Calculated properties

crystal  space group  method  nearest neighbours (Sr–P) [Å]  nearest neighbours (Sr–Au) [Å]
AuSr8P5  I-4  r2SCAN+rVV10  3.00  3.21